Relaxed structures from a DFT study of an Al vacancy near the interface of pseudomorphic Al0.5Ga0.5N on GaN(0001)

They can include metastable forms and reference structures, such as a clean host or a free molecule. Learned potentials proposed many of the starting structures, and made any amorphous part.

A periodic cell (Al39Ga120N160, charge +2, net moment 1 μB), relaxed in r2SCAN:
319
Lattice="12.7344 0 0 0 11.0283 0 0 0 25.6158" pbc="T T T"
N 0.001 1.838 0.731
N 3.183 1.837 0.687
N 6.369 1.839 0.734
N 9.548 1.837 0.687
N 1.591 4.593 0.687
N 4.778 4.595 0.734
N 7.957 4.593 0.688
N 11.143 4.595 0.732
N 3.186 7.352 0.732
N 6.366 7.35 0.687
N 9.552 7.352 0.732
N 12.732 7.35 0.686
N 1.593 10.11 0.732
N 4.774 10.108 0.687
N 7.96 10.11 0.733
N 11.14 10.108 0.686
Ga 4.77 0.915 1.346
Ga 11.137 0.915 1.344
Ga 3.178 3.672 1.346
Ga 9.545 3.672 1.346
Ga 1.586 6.429 1.344
Ga 7.954 6.429 1.347
Ga 6.362 9.186 1.345
Ga 12.728 9.186 1.344
Ga 1.597 0.921 1.356
Ga 7.964 0.922 1.358
Ga 0.005 3.678 1.356
Ga 6.373 3.679 1.36
Ga 4.781 6.435 1.358
Ga 11.148 6.436 1.357
Ga 3.189 9.193 1.356
Ga 9.556 9.193 1.357
N 1.591 0.919 3.309
N 4.773 0.917 3.305
N 7.959 0.919 3.312
N 11.138 0.917 3.301
N -0.001 3.676 3.309
N 3.18 3.674 3.304
N 6.367 3.676 3.314
N 9.546 3.674 3.304
N 1.588 6.431 3.301
N 4.776 6.432 3.312
N 7.956 6.43 3.304
N 11.142 6.433 3.309
N 3.184 9.19 3.309
N 6.364 9.187 3.303
N 9.551 9.19 3.309
N 12.73 9.188 3.301
Ga 3.182 1.836 3.936
Ga 6.365 1.836 3.937
Ga 9.551 1.837 3.938
Ga 12.731 1.836 3.933
Ga 1.589 4.595 3.936
Ga 4.773 4.593 3.937
Ga 7.959 4.594 3.94
Ga 11.14 4.594 3.934
Ga 3.18 7.35 3.933
Ga 6.367 7.351 3.938
Ga 9.549 7.35 3.935
Ga 12.733 7.352 3.937
Ga 1.588 10.107 3.933
Ga 4.774 10.107 3.937
Ga 7.957 10.106 3.934
Ga 11.142 10.108 3.938
N 3.179 1.835 5.897
N 6.364 1.836 5.903
N 9.548 1.837 5.898
N 12.729 1.836 5.894
N 1.587 4.593 5.896
N 4.773 4.592 5.903
N 7.956 4.593 5.903
N 11.138 4.593 5.894
N 3.179 7.35 5.894
N 9.548 7.35 5.895
N 6.366 7.35 5.898
N 12.731 7.35 5.895
N 1.587 10.107 5.893
N 4.773 10.106 5.897
N 7.956 10.106 5.896
N 11.139 10.107 5.896
Ga 1.584 0.915 6.519
Ga 4.769 0.914 6.516
Ga 7.96 0.914 6.519
Ga 11.14 0.916 6.523
Ga 3.175 3.673 6.516
Ga 6.366 3.675 6.522
Ga 9.551 3.674 6.522
Ga 12.728 3.673 6.521
Ga 1.587 6.432 6.52
Ga 4.771 6.435 6.517
Ga 7.958 6.434 6.522
Ga 11.139 6.431 6.523
Ga 3.177 9.188 6.519
Ga 6.365 9.188 6.522
Ga 9.549 9.187 6.523
Ga 12.73 9.188 6.521
N 1.583 0.916 8.484
N 4.766 0.912 8.485
N 7.958 0.913 8.489
N 11.136 0.917 8.484
N 3.173 3.672 8.484
N 6.364 3.674 8.51
N 9.547 3.674 8.486
N 12.726 3.673 8.485
N 1.586 6.431 8.482
N 4.771 6.435 8.487
N 7.957 6.432 8.487
N 11.137 6.429 8.486
N 3.177 9.187 8.484
N 6.364 9.186 8.485
N 9.547 9.186 8.487
N 12.729 9.188 8.481
Ga 3.172 1.832 9.1
Ga 6.362 1.816 9.076
Ga 9.552 1.838 9.114
Ga 12.725 1.835 9.11
Ga 1.578 4.596 9.103
Ga 4.753 4.6 9.075
Ga 7.974 4.603 9.097
Ga 11.137 4.594 9.118
Ga 9.549 7.349 9.118
Ga 3.172 7.351 9.106
Ga 6.369 7.35 9.112
Ga 12.728 7.351 9.106
Ga 1.582 10.105 9.107
Ga 4.77 10.098 9.103
Ga 7.957 10.099 9.111
Ga 11.14 10.107 9.108
N 3.175 1.834 11.067
N 6.355 1.819 11.087
N 9.545 1.841 11.073
N 12.724 1.836 11.076
N 1.584 4.595 11.067
N 4.754 4.594 11.085
N 7.956 4.594 11.1
N 11.127 4.593 11.078
N 3.177 7.345 11.075
N 6.368 7.346 11.072
N 9.543 7.342 11.078
N -0.001 7.351 11.068
N 1.584 10.105 11.073
N 4.772 10.103 11.068
N 7.951 10.103 11.081
N 11.14 10.107 11.069
Ga 6.36 3.672 11.474
Ga 1.577 0.913 11.691
Ga 4.748 0.902 11.687
Ga 7.974 0.91 11.684
Ga 11.135 0.914 11.706
Ga 3.154 3.663 11.687
Ga 12.72 3.676 11.694
Ga 1.581 6.431 11.699
Ga 4.776 6.448 11.682
Ga 11.14 6.432 11.694
Ga 3.174 9.187 11.685
Ga 6.362 9.182 11.703
Ga 9.553 9.182 11.694
Ga 12.726 9.185 11.702
Ga 9.543 3.675 11.76
Ga 7.957 6.428 11.76
N 3.208 9.201 13.648
N 1.619 0.933 13.652
N 4.721 0.895 13.668
N 7.981 0.949 13.653
N 11.12 0.884 13.68
N 3.142 3.649 13.667
N 9.644 3.586 13.675
N 0.046 3.694 13.653
N 1.565 6.414 13.676
N 4.815 6.438 13.651
N 11.185 6.457 13.658
N 7.931 6.565 13.672
N 6.317 9.189 13.681
N 9.593 9.227 13.655
N 12.709 9.167 13.676
Al 9.568 1.83 14.249
Ga 11.142 4.604 14.248
Al 6.372 7.365 14.248
Ga 9.561 7.35 14.247
Al 11.156 10.105 14.249
Ga 6.348 1.711 14.278
Al 3.163 1.831 14.255
Ga 12.729 1.841 14.258
Al 1.573 4.604 14.251
Ga 4.666 4.64 14.277
Al 0.003 7.354 14.254
Ga 3.167 7.359 14.267
Ga 1.584 10.108 14.265
Al 4.757 10.091 14.251
Ga 7.964 10.085 14.259
N 7.82 4.508 14.712
N 7.907 4.557 15.911
N 3.148 1.82 16.15
N 1.568 4.583 16.148
N 4.735 10.09 16.148
N 6.392 1.848 16.206
N 9.519 1.808 16.154
N 0.032 1.86 16.226
N 4.803 4.612 16.205
N 11.192 4.623 16.227
N 6.328 7.338 16.154
N 12.709 7.333 16.154
N 3.22 7.367 16.225
N 9.6 7.381 16.227
N 1.624 10.125 16.227
N 7.99 10.128 16.225
N 11.123 10.089 16.151
Al 1.59 0.914 16.798
Ga 4.73 0.892 16.812
Al 7.975 0.911 16.806
Ga 11.166 0.89 16.807
Al 6.233 3.597 16.823
Ga 9.742 3.567 16.847
Al 0.034 3.677 16.797
Ga 3.143 3.658 16.811
Ga 1.586 6.435 16.808
Al 11.165 6.445 16.807
Al 4.775 6.45 16.807
Ga 7.963 6.652 16.848
Ga 0.003 9.181 16.807
Al 3.179 9.19 16.801
Ga 6.348 9.218 16.808
Al 9.575 9.219 16.797
N 1.63 0.941 18.687
N 7.992 0.939 18.685
N 0.04 3.698 18.686
N 6.415 3.701 18.656
N 9.518 3.661 18.738
N 4.812 6.45 18.686
N 7.93 6.41 18.738
N 11.183 6.456 18.692
N 3.222 9.211 18.688
N 9.587 9.212 18.686
N 4.748 0.904 18.755
N 11.112 0.903 18.757
N 3.16 3.659 18.754
N 1.564 6.415 18.759
N 6.336 9.17 18.756
N 12.706 9.173 18.76
Ga 0.014 1.843 19.344
Al 3.177 1.834 19.343
Al 9.546 1.82 19.346
Al 1.59 4.597 19.343
Al 7.959 4.593 19.333
Al 0.005 7.355 19.343
Ga 3.188 7.361 19.346
Al 6.349 7.354 19.347
Ga 1.602 10.116 19.343
Al 4.769 10.104 19.344
Ga 7.969 10.109 19.346
Al 11.145 10.107 19.342
Ga 6.38 1.83 19.35
Ga 4.777 4.609 19.351
Ga 11.172 4.614 19.353
Ga 9.583 7.366 19.353
N 3.151 1.818 21.223
N 9.515 1.821 21.221
N 1.56 4.574 21.224
N 7.925 4.575 21.208
N 6.336 7.33 21.222
N 12.701 7.331 21.226
N 4.743 10.09 21.224
N 11.108 10.089 21.224
N 0.033 1.857 21.293
N 6.401 1.861 21.289
N 4.813 4.612 21.29
N 11.174 4.612 21.293
N 3.219 7.37 21.294
N 9.582 7.37 21.293
N 1.626 10.128 21.294
N 7.992 10.129 21.293
Al 1.598 0.921 21.876
Ga 4.766 0.914 21.879
Al 7.966 0.922 21.878
Ga 11.137 0.913 21.877
Al 0.009 3.677 21.878
Ga 3.175 3.669 21.879
Al 6.376 3.68 21.878
Ga 9.543 3.671 21.879
Ga 1.585 6.428 21.878
Al 4.782 6.437 21.878
Ga 7.952 6.428 21.879
Al 11.152 6.438 21.879
Al 3.19 9.194 21.877
Ga 6.359 9.187 21.879
Al 9.558 9.196 21.878
Ga 12.728 9.186 21.877
N 1.629 0.941 23.763
N 4.744 0.9 23.826
N 7.995 0.94 23.762
N 11.108 0.9 23.825
N 0.037 3.697 23.763
N 3.152 3.657 23.826
N 6.406 3.697 23.762
N 9.516 3.657 23.824
N 1.559 6.413 23.826
N 7.926 6.411 23.824
N 4.814 6.453 23.763
N 11.179 6.454 23.763
N 3.221 9.211 23.763
N 6.334 9.169 23.826
N 9.587 9.21 23.763
N 12.701 9.171 23.826
Ga 0.006 1.841 24.402
Al 3.181 1.836 24.41
Ga 6.374 1.841 24.404
Al 9.548 1.836 24.41
Al 1.59 4.594 24.41
Ga 4.782 4.598 24.404
Al 7.957 4.593 24.412
Ga 11.149 4.598 24.403
Al 6.365 7.35 24.41
Ga 3.19 7.356 24.403
Ga 9.557 7.355 24.403
Al 12.733 7.351 24.409
Ga 1.598 10.112 24.402
Al 4.773 10.107 24.41
Ga 7.965 10.112 24.403
Al 11.14 10.107 24.409

A periodic cell (Al39Ga120N160, charge +3), relaxed in r2SCAN:
319
Lattice="12.7344 0 0 0 11.0283 0 0 0 25.6158" pbc="T T T"
N 0.003 1.841 0.736
N 3.185 1.84 0.692
N 6.371 1.843 0.736
N 9.55 1.84 0.69
N 1.593 4.595 0.691
N 4.781 4.597 0.737
N 7.959 4.596 0.692
N 11.145 4.597 0.736
N 0 7.353 0.691
N 3.189 7.354 0.736
N 6.368 7.352 0.69
N 9.553 7.354 0.736
N 1.595 10.112 0.737
N 4.776 10.112 0.69
N 7.962 10.114 0.736
N 11.143 10.111 0.691
Ga 4.772 0.919 1.347
Ga 11.138 0.918 1.345
Ga 3.18 3.675 1.348
Ga 9.546 3.675 1.348
Ga 1.587 6.432 1.345
Ga 7.955 6.431 1.348
Ga 6.363 9.19 1.343
Ga 12.73 9.189 1.346
Ga 1.598 0.925 1.357
Ga 7.966 0.925 1.359
Ga 0.007 3.681 1.357
Ga 6.374 3.681 1.362
Ga 4.782 6.438 1.359
Ga 11.149 6.438 1.357
Ga 3.19 9.196 1.356
Ga 9.558 9.196 1.357
N 1.588 0.925 3.313
N 4.771 0.923 3.309
N 7.956 0.925 3.316
N 11.136 0.923 3.305
N 3.177 3.68 3.309
N 6.364 3.681 3.32
N 9.543 3.679 3.309
N 12.731 3.681 3.312
N 1.584 6.436 3.304
N 4.772 6.436 3.315
N 7.953 6.434 3.308
N 11.14 6.437 3.311
N 3.18 9.195 3.311
N 6.362 9.194 3.303
N 9.549 9.195 3.312
N 12.727 9.193 3.305
Ga 3.178 1.842 3.934
Ga 6.362 1.841 3.937
Ga 9.549 1.842 3.936
Ga 12.727 1.842 3.934
Ga 1.584 4.6 3.935
Ga 4.769 4.598 3.936
Ga 7.955 4.599 3.94
Ga 11.137 4.599 3.932
Ga 3.175 7.356 3.928
Ga 6.363 7.358 3.931
Ga 9.548 7.356 3.93
Ga 12.729 7.357 3.936
Ga 1.585 10.113 3.93
Ga 4.771 10.112 3.932
Ga 7.954 10.112 3.93
Ga 11.139 10.115 3.936
N 3.171 1.843 5.899
N 6.359 1.844 5.914
N 9.543 1.844 5.902
N 12.721 1.846 5.901
N 1.575 4.601 5.9
N 4.764 4.599 5.91
N 7.948 4.6 5.912
N 11.13 4.6 5.897
N 3.168 7.358 5.893
N 6.357 7.361 5.894
N 9.544 7.358 5.895
N 12.721 7.357 5.899
N 1.579 10.115 5.895
N 4.764 10.114 5.895
N 7.951 10.115 5.895
N 11.134 10.118 5.899
Ga 1.575 0.922 6.514
Ga 4.758 0.92 6.508
Ga 7.957 0.92 6.514
Ga 11.133 0.924 6.522
Ga 3.162 3.679 6.508
Ga 6.356 3.683 6.519
Ga 9.546 3.68 6.514
Ga 12.717 3.682 6.523
Ga 1.577 6.44 6.516
Ga 4.761 6.448 6.504
Ga 7.951 6.449 6.507
Ga 11.132 6.436 6.521
Ga 3.169 9.196 6.511
Ga 6.358 9.199 6.511
Ga 9.544 9.196 6.515
Ga 12.722 9.194 6.516
N 1.571 0.926 8.485
N 4.752 0.921 8.483
N 7.956 0.92 8.496
N 11.123 0.93 8.494
N 3.15 3.68 8.484
N 6.35 3.686 8.539
N 9.538 3.68 8.49
N 12.705 3.684 8.499
N 1.571 6.439 8.484
N 11.126 6.429 8.494
N 4.754 6.452 8.478
N 7.946 6.456 8.474
N 3.164 9.199 8.482
N 6.353 9.202 8.477
N 9.54 9.198 8.481
N 12.717 9.195 8.483
Ga 4.718 4.624 9.046
Ga 3.159 1.84 9.093
Ga 6.352 1.806 9.054
Ga 12.716 1.844 9.107
Ga 9.543 1.85 9.116
Ga 1.558 4.607 9.101
Ga 7.978 4.636 9.061
Ga 11.118 4.6 9.127
Ga 3.154 7.365 9.095
Ga 6.354 7.367 9.094
Ga 9.543 7.365 9.108
Ga 12.714 7.36 9.104
Ga 1.569 10.115 9.099
Ga 4.758 10.105 9.094
Ga 7.949 10.101 9.102
Ga 11.13 10.116 9.102
N 6.342 7.367 11.048
N 3.165 1.846 11.069
N 6.351 1.829 11.094
N 12.715 1.847 11.079
N 9.531 1.866 11.11
N 1.554 4.602 11.075
N 4.726 4.613 11.083
N 7.942 4.636 11.078
N 11.077 4.586 11.129
N 3.153 7.358 11.068
N 9.538 7.359 11.061
N 12.712 7.355 11.072
N 1.569 10.117 11.069
N 4.759 10.118 11.064
N 7.942 10.107 11.075
N 11.131 10.124 11.067
Ga 6.347 3.697 11.273
Ga 1.568 0.921 11.689
Ga 4.738 0.914 11.674
Ga 7.962 0.903 11.675
Ga 11.134 0.922 11.698
Ga 3.132 3.674 11.672
Ga 9.47 3.694 11.735
Ga 12.694 3.679 11.696
Ga 1.562 6.442 11.696
Ga 11.116 6.445 11.698
Ga 4.759 6.473 11.66
Ga 3.158 9.2 11.671
Ga 6.347 9.192 11.697
Ga 9.549 9.19 11.689
Ga 12.715 9.194 11.695
Ga 7.937 6.484 11.761
N 8.004 0.902 13.647
N 4.788 6.487 13.63
N 7.917 6.607 13.633
N 3.185 9.222 13.636
N 9.615 9.234 13.649
N 4.722 0.91 13.662
N 11.121 0.909 13.676
N 1.617 0.951 13.652
N 3.116 3.661 13.661
N 12.706 3.695 13.664
N 1.545 6.416 13.677
N 11.161 6.452 13.665
N 6.297 9.208 13.677
N 12.705 9.174 13.671
N 9.385 3.656 13.862
Ga 9.521 7.349 14.233
Al 6.389 7.366 14.229
Al 9.567 1.722 14.309
Ga -0.001 1.842 14.283
Al 3.161 1.84 14.267
Al 1.52 4.607 14.255
Ga 11.146 4.649 14.331
Ga 4.46 4.795 14.338
Ga 3.131 7.4 14.266
Al 12.722 7.363 14.26
Ga 7.976 10.021 14.26
Ga 1.572 10.122 14.271
Al 4.733 10.079 14.252
Al 11.163 10.107 14.255
Ga 6.377 1.478 14.355
N 8.139 3.943 14.472
N 8.08 4.126 15.734
N 1.586 4.572 16.146
N 6.333 7.338 16.142
N 4.732 10.086 16.145
N 9.561 1.744 16.177
N 3.159 1.816 16.152
N 6.397 1.796 16.211
N 0.049 1.853 16.236
N 4.838 4.606 16.175
N 12.717 7.327 16.155
N 3.227 7.36 16.219
N 9.617 7.379 16.22
N 1.632 10.122 16.227
N 7.999 10.104 16.223
N 11.145 10.08 16.151
N 11.227 4.617 16.259
Al 6.349 3.609 16.714
Al 1.603 0.908 16.812
Ga 4.728 0.885 16.838
Al 8.004 0.878 16.834
Ga 11.195 0.874 16.836
Ga 3.163 3.645 16.827
Ga 9.705 3.58 16.816
Al 0.052 3.667 16.824
Ga 1.593 6.427 16.816
Al 11.178 6.442 16.826
Al 4.792 6.455 16.816
Ga 0.016 9.173 16.818
Al 3.183 9.184 16.811
Ga 6.344 9.224 16.814
Al 9.6 9.219 16.804
Ga 7.972 6.742 16.865
N 6.447 3.701 18.584
N 1.646 0.936 18.694
N 8.008 0.929 18.696
N 0.06 3.691 18.701
N 9.536 3.651 18.727
N 4.824 6.445 18.682
N 7.942 6.411 18.728
N 11.197 6.452 18.701
N 3.233 9.205 18.692
N 9.601 9.208 18.689
N 4.76 0.899 18.764
N 11.133 0.894 18.773
N 3.18 3.656 18.755
N 1.577 6.409 18.76
N 6.345 9.167 18.756
N 12.719 9.167 18.766
Ga 6.396 1.842 19.335
Al 9.566 1.821 19.349
Ga 4.813 4.595 19.331
Al 7.977 4.582 19.315
Ga 0.031 1.837 19.363
Al 3.19 1.83 19.356
Al 1.607 4.594 19.355
Ga 11.18 4.601 19.354
Al 0.018 7.349 19.354
Ga 3.199 7.355 19.354
Al 6.355 7.351 19.354
Ga 9.602 7.364 19.366
Ga 1.614 10.111 19.356
Al 4.779 10.1 19.356
Ga 7.982 10.101 19.36
Al 11.159 10.1 19.357
N 3.161 1.817 21.23
N 9.527 1.819 21.223
N 1.574 4.572 21.231
N 7.935 4.573 21.192
N 6.346 7.328 21.222
N 12.713 7.328 21.232
N 4.753 10.088 21.23
N 11.117 10.084 21.234
N 0.045 1.853 21.304
N 6.412 1.864 21.277
N 4.83 4.608 21.274
N 11.185 4.609 21.294
N 3.23 7.367 21.296
N 9.591 7.367 21.298
N 1.636 10.125 21.301
N 8.001 10.125 21.299
Al 1.609 0.919 21.887
Ga 4.779 0.915 21.881
Al 7.975 0.924 21.877
Ga 11.146 0.911 21.885
Al 0.02 3.676 21.884
Ga 3.191 3.669 21.881
Al 6.388 3.68 21.876
Ga 9.552 3.67 21.879
Ga 1.596 6.426 21.887
Al 4.792 6.431 21.878
Ga 7.96 6.421 21.881
Al 11.162 6.433 21.885
Ga 0.003 9.183 21.887
Al 3.2 9.191 21.885
Ga 6.368 9.184 21.887
Al 9.567 9.194 21.888
N 1.637 0.94 23.771
N 4.752 0.901 23.826
N 8 0.941 23.762
N 11.114 0.9 23.83
N 0.043 3.698 23.768
N 3.161 3.658 23.827
N 6.413 3.698 23.759
N 9.521 3.658 23.824
N 1.566 6.414 23.832
N 7.932 6.41 23.824
N 4.82 6.451 23.762
N 11.185 6.454 23.767
N 3.228 9.21 23.769
N 6.34 9.169 23.831
N 9.592 9.21 23.77
N 12.707 9.171 23.833
Ga 0.013 1.842 24.407
Al 3.189 1.837 24.413
Ga 6.381 1.843 24.406
Al 9.553 1.837 24.412
Al 1.597 4.594 24.413
Ga 4.79 4.598 24.407
Al 7.963 4.593 24.415
Ga 11.155 4.598 24.406
Al 6.37 7.348 24.413
Al 0.004 7.351 24.414
Ga 3.197 7.355 24.406
Ga 9.563 7.354 24.407
Ga 1.605 10.113 24.408
Al 4.779 10.108 24.413
Ga 7.971 10.114 24.407
Al 11.146 10.108 24.414

A periodic cell (Al39Ga120N160, charge +3), relaxed in r2SCAN:
319
Lattice="12.7344 0 0 0 11.0283 0 0 0 25.6158" pbc="T T T"
N 0.001 1.84 0.727
N 3.182 1.838 0.683
N 6.368 1.841 0.726
N 9.548 1.839 0.681
N 1.589 4.595 0.683
N 4.777 4.597 0.727
N 7.956 4.595 0.682
N 11.143 4.597 0.727
N 3.185 7.354 0.728
N 6.365 7.352 0.682
N 9.552 7.354 0.727
N 12.732 7.352 0.683
N 1.593 10.112 0.729
N 4.773 10.11 0.684
N 7.96 10.112 0.727
N 11.14 10.11 0.683
Ga 1.598 0.923 1.345
Ga 4.771 0.918 1.332
Ga 7.965 0.924 1.344
Ga 11.138 0.917 1.332
Ga 0.006 3.68 1.344
Ga 3.179 3.674 1.332
Ga 6.374 3.681 1.344
Ga 9.546 3.674 1.332
Ga 1.587 6.431 1.332
Ga 4.782 6.437 1.345
Ga 7.955 6.431 1.332
Ga 11.149 6.437 1.344
Ga 3.19 9.195 1.345
Ga 6.363 9.188 1.332
Ga 9.557 9.194 1.344
Ga 12.729 9.188 1.332
N 1.593 0.921 3.302
N 4.773 0.919 3.295
N 7.96 0.921 3.301
N 11.139 0.919 3.294
N 0.001 3.678 3.301
N 3.181 3.676 3.295
N 6.368 3.678 3.301
N 9.548 3.676 3.293
N 1.589 6.433 3.294
N 4.777 6.435 3.302
N 7.956 6.433 3.294
N 11.143 6.435 3.301
N 3.185 9.192 3.302
N 6.364 9.19 3.294
N 9.552 9.192 3.301
N 12.731 9.19 3.294
Ga 3.18 1.84 3.935
Ga 6.362 1.839 3.931
Ga 9.548 1.84 3.934
Ga 12.729 1.839 3.931
Ga 1.589 4.597 3.934
Ga 4.771 4.595 3.931
Ga 7.956 4.597 3.933
Ga 11.137 4.596 3.93
Ga 3.178 7.353 3.931
Ga 6.364 7.354 3.934
Ga 9.546 7.353 3.93
Ga 12.731 7.355 3.933
Ga 1.586 10.11 3.932
Ga 4.772 10.111 3.935
Ga 7.954 10.11 3.93
Ga 11.139 10.112 3.934
N 0.003 1.836 5.887
N 3.187 1.837 5.89
N 6.37 1.837 5.887
N 9.554 1.837 5.889
N 1.596 4.594 5.889
N 4.779 4.594 5.887
N 7.962 4.594 5.888
N 11.146 4.593 5.886
N 0.004 7.352 5.888
N 3.186 7.352 5.887
N 6.371 7.351 5.889
N 9.553 7.351 5.886
N 1.595 10.109 5.888
N 4.779 10.109 5.89
N 7.962 10.107 5.886
N 11.146 10.108 5.889
Ga 1.596 0.918 6.529
Ga 4.781 0.919 6.527
Ga 7.963 0.917 6.525
Ga 11.148 0.918 6.527
Ga 0.005 3.674 6.526
Ga 3.189 3.675 6.527
Ga 6.373 3.675 6.526
Ga 9.556 3.675 6.525
Ga 1.597 6.433 6.527
Ga 4.779 6.432 6.524
Ga 7.965 6.431 6.525
Ga 11.148 6.432 6.522
Ga 0.005 9.189 6.527
Ga 3.188 9.189 6.528
Ga 6.373 9.189 6.527
Ga 9.555 9.188 6.526
N 1.594 0.918 8.482
N 4.778 0.918 8.48
N 7.961 0.914 8.477
N 11.146 0.916 8.478
N 0.004 3.673 8.48
N 3.187 3.675 8.479
N 6.372 3.675 8.482
N 9.554 3.674 8.478
N 1.595 6.432 8.477
N 4.777 6.433 8.477
N 7.962 6.43 8.478
N 11.147 6.432 8.474
N 0.003 9.19 8.478
N 3.186 9.19 8.481
N 6.37 9.188 8.479
N 9.553 9.188 8.48
Ga -0.001 1.836 9.124
Ga 3.185 1.838 9.121
Ga 6.369 1.834 9.118
Ga 9.551 1.835 9.115
Ga 1.594 4.596 9.118
Ga 4.776 4.595 9.117
Ga 7.963 4.593 9.119
Ga 11.144 4.595 9.114
Ga 9.553 7.349 9.115
Ga 0.002 7.352 9.118
Ga 3.183 7.352 9.122
Ga 6.368 7.35 9.115
Ga 1.591 10.108 9.123
Ga 4.777 10.108 9.12
Ga 7.959 10.106 9.124
Ga 11.145 10.107 9.119
N 3.19 1.84 11.071
N 6.372 1.831 11.07
N 9.553 1.83 11.06
N 12.733 1.835 11.077
N 1.599 4.597 11.068
N 4.776 4.598 11.069
N 7.97 4.594 11.082
N 11.15 4.597 11.063
N 6.368 7.35 11.062
N 9.558 7.347 11.065
N 0.008 7.354 11.068
N 3.184 7.352 11.074
N 1.592 10.109 11.075
N 4.78 10.109 11.069
N 7.959 10.101 11.077
N 11.147 10.107 11.069
Ga 1.597 0.92 11.711
Ga 4.778 0.918 11.722
Ga 7.965 0.914 11.71
Ga 11.142 0.916 11.722
Ga 0.006 3.676 11.707
Ga 3.188 3.675 11.719
Ga 6.378 3.677 11.717
Ga 9.56 3.671 11.731
Ga 1.595 6.433 11.72
Ga 4.779 6.435 11.711
Ga 7.963 6.428 11.733
Ga 11.153 6.433 11.706
Ga 0.004 9.189 11.721
Ga 3.188 9.192 11.71
Ga 6.367 9.184 11.723
Ga 9.556 9.184 11.71
N 9.758 3.524 13.614
N 6.186 3.576 13.604
N 7.929 6.671 13.616
N 1.623 0.937 13.659
N 4.725 0.884 13.68
N 7.988 0.926 13.661
N 11.126 0.88 13.68
N 0.06 3.691 13.654
N 3.134 3.659 13.678
N 1.562 6.42 13.682
N 4.796 6.458 13.662
N 11.185 6.455 13.658
N 3.208 9.208 13.658
N 6.319 9.192 13.682
N 9.593 9.224 13.657
N 12.711 9.169 13.682
Ga 0.001 1.837 14.282
Al 3.18 1.84 14.273
Ga 6.369 1.812 14.296
Al 9.552 1.801 14.284
Al 1.594 4.614 14.281
Ga 4.763 4.622 14.301
Ga 11.153 4.609 14.291
Ga 9.568 7.349 14.291
Al 0.008 7.356 14.273
Ga 3.176 7.36 14.286
Al 6.338 7.369 14.283
Ga 1.592 10.112 14.285
Al 4.759 10.107 14.277
Ga 7.955 10.098 14.282
Al 11.159 10.097 14.279
N 3.146 1.821 16.164
N 6.387 1.84 16.244
N 9.517 1.806 16.174
N 0.027 1.856 16.237
N 1.556 4.581 16.168
N 4.787 4.615 16.246
N 11.18 4.615 16.242
N 6.323 7.338 16.174
N 12.701 7.333 16.165
N 3.208 7.371 16.241
N 9.587 7.374 16.243
N 1.619 10.127 16.239
N 4.734 10.087 16.167
N 7.986 10.122 16.238
N 11.113 10.087 16.167
N 7.922 4.575 16.43
Al 1.593 0.92 16.807
Ga 4.753 0.906 16.815
Al 7.958 0.915 16.811
Ga 11.141 0.908 16.815
Al 0.009 3.677 16.809
Ga 3.161 3.669 16.817
Al 6.329 3.654 16.797
Ga 9.565 3.657 16.788
Ga 1.581 6.431 16.818
Al 4.77 6.438 16.815
Al 11.151 6.438 16.811
Ga 7.949 6.455 16.792
Al 3.181 9.192 16.811
Ga 6.352 9.193 16.815
Al 9.556 9.198 16.809
Ga 12.729 9.184 16.817
N 1.623 0.94 18.7
N 7.989 0.936 18.703
N 0.034 3.695 18.701
N 6.386 3.689 18.712
N 4.803 6.455 18.706
N 11.176 6.454 18.704
N 3.213 9.21 18.703
N 9.584 9.213 18.701
N 4.736 0.899 18.772
N 11.112 0.898 18.77
N 3.145 3.657 18.773
N 9.527 3.653 18.777
N 1.557 6.415 18.773
N 7.926 6.428 18.779
N 6.329 9.176 18.771
N 12.701 9.171 18.772
Ga 0.006 1.842 19.34
Al 3.173 1.835 19.34
Ga 6.369 1.827 19.34
Al 9.547 1.823 19.334
Al 1.583 4.594 19.341
Ga 4.766 4.605 19.341
Al 7.951 4.593 19.31
Ga 11.157 4.602 19.339
Ga 3.182 7.361 19.343
Al 6.351 7.358 19.337
Ga 9.563 7.364 19.34
Al 12.731 7.352 19.341
Ga 1.596 10.116 19.341
Al 4.763 10.107 19.34
Ga 7.963 10.109 19.341
Al 11.139 10.106 19.34
N 3.144 1.818 21.233
N 9.514 1.82 21.229
N 1.554 4.576 21.234
N 7.922 4.576 21.217
N 6.33 7.333 21.232
N 12.697 7.333 21.233
N 4.737 10.09 21.234
N 11.104 10.09 21.233
N 0.029 1.857 21.302
N 6.394 1.857 21.3
N 4.803 4.614 21.302
N 11.17 4.613 21.301
N 3.211 7.372 21.304
N 9.579 7.371 21.302
N 1.62 10.129 21.303
N 7.987 10.128 21.302
Al 1.592 0.921 21.867
Ga 4.76 0.914 21.865
Al 7.961 0.921 21.863
Ga 11.134 0.915 21.863
Al 0.003 3.678 21.866
Ga 3.169 3.67 21.865
Al 6.37 3.68 21.859
Ga 9.538 3.673 21.86
Ga 1.58 6.429 21.866
Al 4.775 6.438 21.865
Ga 7.948 6.427 21.86
Al 11.146 6.438 21.865
Al 3.183 9.194 21.868
Ga 6.355 9.188 21.865
Al 9.552 9.196 21.866
Ga 12.723 9.187 21.865
N 1.623 0.942 23.766
N 4.739 0.902 23.828
N 7.99 0.942 23.763
N 11.104 0.902 23.827
N 0.031 3.699 23.765
N 3.147 3.659 23.828
N 6.4 3.699 23.76
N 9.512 3.659 23.824
N 1.554 6.416 23.829
N 7.922 6.414 23.824
N 4.808 6.455 23.765
N 11.174 6.455 23.764
N 3.215 9.213 23.767
N 6.33 9.172 23.828
N 9.582 9.212 23.765
N 12.696 9.173 23.828
Ga 0 1.842 24.384
Al 3.177 1.839 24.393
Ga 6.368 1.843 24.383
Al 9.545 1.839 24.391
Al 1.585 4.597 24.393
Ga 4.777 4.599 24.383
Al 7.953 4.596 24.392
Ga 11.142 4.599 24.383
Ga 3.184 7.357 24.384
Al 6.362 7.352 24.392
Ga 9.551 7.356 24.383
Al 12.728 7.354 24.393
Ga 1.591 10.114 24.385
Al 4.769 10.11 24.393
Ga 7.96 10.113 24.383
Al 11.136 10.11 24.393
